{"compound": "α-quartz SiO2(0001) with 9.7 geminal silanols per nm²", "system": "ordered monolayer of the aminosilane C10H16F9NSi (O-H* + R-SiMe2(NMe2) → O-SiMe2R* + HNMe2, R = 1H,1H,2H,2H-perfluorohexyl), 3.25 molecules per nm², 2 per cell", "method": "optB88-vdW on rev-vdW-DF2 geometries", "remark": "this kind of calculation missed its lab check; such changes were mostly too negative", "vacuum level shift ΔE_vac on coating, excluding band bending [eV]": 0.36}
{"compound": "ferroelectric orthorhombic hafnium oxide", "system": "nearest-neighbor Ta_Hf–Sc_Hf pair, charge -1, spin 1/2, about C1 symmetry, nucleus: Ta with 7 O at 1.98 to 2.33 Å, part of the defect and with the most spin", "method": "DD-PBE0 on HSE06 geometries", "remark": "transition-metal guests' couplings missed their lab check; much of the isotropic part may be the PAW potential's error; the PAW potential made test molecules' isotropic parts too large; the electron may be partly the host's own; the orbital term is left out, and may be large; the isotropic part lacks core polarization", "isotropic hyperfine coupling constant of ¹⁸¹Ta [MHz]": -538}
{"compound": "wurtzite AlN co-doped with Zn (4.17% of cation sites) and Sn (4.17% of cation sites)", "system": "zero stress, single Al44Zn2Sn2N48 SQS, lowest-energy unconstrained switching path found, 48 f.u. reversed", "method": "r²SCAN", "remark": "not checked against measurements", "polarization switching barrier [meV per formula unit]": 87.3}
{"compound": "cubic yttrium oxide", "space_group": "Ia-3", "system": "nearest-neighbor O_i–Al_Y pair, minimum-energy configuration at every charge state", "method": "HSE06", "remark": "not checked against measurements", "ΔEf (q = 0) at a hydrostatic volume change ΔV/V0 = -1.5% [meV]": -100, "ΔEf (q = 0) at a hydrostatic volume change ΔV/V0 = +1.5% [meV]": 92, "formation energy relative to the unstrained crystal at -2% biaxial strain in the (001) plane, most stable orientation, defect charge 0 [meV]": -177, "E_form(ε = -1%) − E_form(ε = 0), uniaxial σ ∥ [110], q = 0, lowest-energy orientation [meV]": -55, "E_form(ε = +1%) − E_form(ε = 0), uniaxial σ ∥ [110], q = 0, lowest-energy orientation [meV]": -4}